First-principles data

aqueous [Ru(NH2OH)(OH)(H2O)4]⁺, octahedral, singlet, ligand bound by 1 amine N, protonated at O on N; ligand, in any protonation state: hydroxylamine | ωB97M-V/SMD//B3LYP-D4 with 12 explicit outer waters | total intrinsic atomic orbital charge on the outer waters 0.19 e
[In(C3H5NO2S)(H2O)4]⁺ cation in water, octahedral, singlet, ligand bound by 1 amine N and 1 thiol S; ligand, in any protonation state: L-cysteinate | ωB97M-V/SMD//B3LYP-D4 with 12 explicit outer waters | total intrinsic atomic orbital charge on the outer waters 0.35 e
aqueous [RuF3(OH)2(H2O)]²⁻, octahedral, doublet | ωB97M-V/SMD//B3LYP-D4 with 12 explicit outer waters | total intrinsic atomic orbital charge on the outer waters -0.55 e
[In(C5H5N)(H2O)5]³⁺ in aqueous solution, octahedral, singlet, ligand bound by 1 ring N; ligand, in any protonation state: pyridine | ωB97M-V/SMD//B3LYP-D4 with 12 explicit outer waters | total intrinsic atomic orbital charge on the outer waters 0.87 e
[V(NH3)(H2O)5]³⁺ in aqueous solution, geometry: octahedral, multiplicity: 3 | ωB97M-V/SMD//B3LYP-D4 with 12 explicit outer waters | total intrinsic atomic orbital charge on the outer waters 0.89 e
aqueous [MoO2(C3H3O4)(OH)(H2O)] complex, octahedral, singlet, ligand bound by 2 carboxyl O, protonated at carboxyl O; ligand, in any protonation state: malonate | ωB97M-V/SMD//B3LYP-D4 with 12 explicit outer waters | total intrinsic atomic orbital charge on the outer waters 0.20 e
aqueous [In(H2NSO3)(H2O)5]²⁺, octahedral, singlet, ligand bound by 1 amide N; ligand, in any protonation state: sulfamate | ωB97M-V/SMD//B3LYP-D4 with 12 explicit outer waters | total intrinsic atomic orbital charge on the outer waters 0.71 e
aqueous [VO2(C2H4NO2)(H2O)] complex, trigonal bipyramidal, singlet, ligand bound by 1 amine N and 1 carboxyl O; ligand, in any protonation state: glycinate | ωB97M-V/SMD//B3LYP-D4 with 12 explicit outer waters | total intrinsic atomic orbital charge on the outer waters 0.06 e
aqueous [Sn(H3SiO4)(OH)3(H2O)2], octahedral, singlet, ligand bound by 1 O, protonated at O ×3; ligand, in any protonation state: silicate | ωB97M-V/SMD//B3LYP-D4 with 12 explicit outer waters | total intrinsic atomic orbital charge on the outer waters 0.16 e
[FeF3(OH)(H2O)2]2- (solvent: water), octahedral geometry, quintet state | ωB97M-V/SMD//B3LYP-D4 with 12 explicit outer waters | total intrinsic atomic orbital charge on the outer waters -0.61 e
[Zn(C6H5N3)(H2O)5]²⁺ complex in water, octahedral, singlet, ligand bound by 1 ring N, protonated at ring N; ligand, in any protonation state: benzotriazole | ωB97M-V/SMD//B3LYP-D4 with 12 explicit outer waters | total intrinsic atomic orbital charge on the outer waters 0.43 e
[Cu(CH4N2S)(H2O)3]⁺ cation in water, tetrahedral, singlet, ligand bound by 1 S; ligand, in any protonation state: thiourea | ωB97M-V/SMD//B3LYP-D4 with 12 explicit outer waters | total intrinsic atomic orbital charge on the outer waters 0.23 e
aqueous [Ru(C5H8NO4)(OH)(H2O)3]⁺, octahedral, doublet, ligand bound by 1 amine N and 1 carboxyl O, protonated at carboxyl O; ligand, in any protonation state: L-glutamate | ωB97M-V/SMD//B3LYP-D4 with 12 explicit outer waters | total intrinsic atomic orbital charge on the outer waters 0.16 e
[Fe(C6H6O7)(H2O)4]⁺ cation in water, octahedral, sextet, ligand bound by 1 alcohol O and 1 carboxyl O, protonated at carboxyl O ×2; ligand, in any protonation state: citrate | ωB97M-V/SMD//B3LYP-D4 with 12 explicit outer waters | total intrinsic atomic orbital charge on the outer waters 0.47 e
[La(NH2OH)(H2O)7]³⁺ in aqueous solution, dodecahedral, singlet, ligand bound by 1 O on N, protonated at amine N; ligand, in any protonation state: hydroxylamine | ωB97M-V/SMD//B3LYP-D4 with 12 explicit outer waters | total intrinsic atomic orbital charge on the outer waters 0.63 e
aqueous [Sb(C2H3O2)(OH)2(H2O)] complex, square pyramidal, singlet, ligand bound by 2 carboxyl O; ligand, in any protonation state: acetate | ωB97M-V/SMD//B3LYP-D4 with 12 explicit outer waters | total intrinsic atomic orbital charge on the outer waters -0.15 e
[VF7]2- (solvent: water), pent. bipyramidal, mult. = 1 | ωB97M-V/SMD//B3LYP-D4 with 12 explicit outer waters | total intrinsic atomic orbital charge on the outer waters -0.32 e
[Zn(C6H4O2)2(H2O)]2- (solvent: water), trigonal bipyramidal, singlet, ligand bound by 4 phenolic O; ligand, in any protonation state: catecholate | ωB97M-V/SMD//B3LYP-D4 with 12 explicit outer waters | total intrinsic atomic orbital charge on the outer waters -0.62 e
[Ti(C4H3O6)(OH)2(H2O)]- in aqueous media, octahedral, singlet, ligand bound by 1 alcohol O and 2 carboxyl O, protonated at alcohol O; ligand, in any protonation state: L-tartrate | ωB97M-V/SMD//B3LYP-D4 with 12 explicit outer waters | total intrinsic atomic orbital charge on the outer waters -0.11 e
aqueous [TiO(C2H2O3)(OH)2]²⁻, trigonal bipyramidal, singlet, ligand bound by 1 alcohol O and 1 carboxyl O; ligand, in any protonation state: glycolate | ωB97M-V/SMD//B3LYP-D4 with 12 explicit outer waters | total intrinsic atomic orbital charge on the outer waters -0.68 e
aqueous [WO(C4H4O5)(OH)2], octahedral, singlet, ligand bound by 1 alcohol O and 2 carboxyl O, protonated at carboxyl O; ligand, in any protonation state: L-malate | ωB97M-V/SMD//B3LYP-D4 with 12 explicit outer waters | total intrinsic atomic orbital charge on the outer waters 0.21 e
aqueous [Hf(HO2)(OH)3(H2O)2] complex, pentagonal bipyramidal, singlet, ligand bound by 1 O and 1 OH, protonated at coordinated O; ligand, in any protonation state: peroxide | ωB97M-V/SMD//B3LYP-D4 with 12 explicit outer waters | total intrinsic atomic orbital charge on the outer waters 0.06 e
aqueous [Co(C4H4O6)(H2O)3] complex, octahedral, quartet, ligand bound by 1 alcohol OH and 2 carboxyl O, protonated at alcohol O and coordinated alcohol O; ligand, in any protonation state: L-tartrate | ωB97M-V/SMD//B3LYP-D4 with 12 explicit outer waters | total intrinsic atomic orbital charge on the outer waters 0.10 e
[Co(NO2)(H2O)4]⁺ cation in water, octahedral, quartet, ligand bound by 2 O; ligand, in any protonation state: nitrite | ωB97M-V/SMD//B3LYP-D4 with 12 explicit outer waters | total intrinsic atomic orbital charge on the outer waters 0.43 e
[Cu(C7H6N2)(H2O)2]⁺ cation in water, T-shaped, singlet, ligand bound by 1 ring N, protonated at ring N; ligand, in any protonation state: benzimidazole | ωB97M-V/SMD//B3LYP-D4 with 12 explicit outer waters | total intrinsic atomic orbital charge on the outer waters 0.26 e
[Au(NH3)3(H2O)]³⁺ in aqueous solution, S = 0 state in square-planar geometry | ωB97M-V/SMD//B3LYP-D4 with 12 explicit outer waters | total intrinsic atomic orbital charge on the outer waters 0.66 e
[TiO(H2PO4)(H2O)4]⁺ cation in water, octahedral, singlet, ligand bound by 1 phosphoryl O, protonated at phosphoryl O ×2; ligand, in any protonation state: phosphate | ωB97M-V/SMD//B3LYP-D4 with 12 explicit outer waters | total intrinsic atomic orbital charge on the outer waters 0.57 e
aqueous [Cu(NH3)(OH)] complex, linear, S = 0 | ωB97M-V/SMD//B3LYP-D4 with 12 explicit outer waters | total intrinsic atomic orbital charge on the outer waters -0.16 e
aqueous [Ni(S2O3)(H2O)5] complex, octahedral, triplet, ligand bound by 1 S; ligand, in any protonation state: thiosulfate | ωB97M-V/SMD//B3LYP-D4 with 12 explicit outer waters | total intrinsic atomic orbital charge on the outer waters 0.11 e
[In(C2H3N3)(H2O)5]³⁺ in aqueous solution, octahedral, singlet, ligand bound by 1 ring N, protonated at ring N; ligand, in any protonation state: 1,2,4-triazole | ωB97M-V/SMD//B3LYP-D4 with 12 explicit outer waters (remark: a structure keeps a stray imaginary mode) | total intrinsic atomic orbital charge on the outer waters 0.84 e
aqueous [MoCl5(H2O)] complex, octahedral, spin multiplicity 2 | ωB97M-V/SMD//B3LYP-D4 with 12 explicit outer waters (remark: a species often fell apart among outer waters) | total intrinsic atomic orbital charge on the outer waters 0.28 e
[Ga(C4H4O6)(H2O)4]⁺ cation in water, octahedral, singlet, ligand bound by 1 alcohol O and 1 carboxyl O, protonated at alcohol O and carboxyl O; ligand, in any protonation state: L-tartrate | ωB97M-V/SMD//B3LYP-D4 with 12 explicit outer waters | total intrinsic atomic orbital charge on the outer waters 0.45 e